Br3ClCs2Hg(100) (Immm), thickness t = 13.6 Å
functional: LDA
VBM depth below vacuum: 5.51 eV